DFT results

Sn3GeSi2N8 (Pm), +1.5% biaxial strain in the (100) plane by PBEsol => volume per atom 14 Å³/atom
GeSi3O8 (C2/m), uniaxial strain ∥ [001]: -1% by PET-MAD-S 1.6 (machine-learned potential) => volume per atom 8 Å³/atom
Sn5Ge (Cm), (010) biaxial strain, ε_∥ = +3.6%, ε_⊥ = 0 by PBEsol => average distance from each atom to its closest neighbor 2.791 Å, distance from germanium to the closest atom in its first coordination shell 2.718 Å, longest center-to-vertex distance in the Ge coordination polyhedron 2.793 Å
WNb (Cmmm) by PBEsol (remark: without LO-TO splitting) => highest optical phonon frequency at Γ 235 cm^-1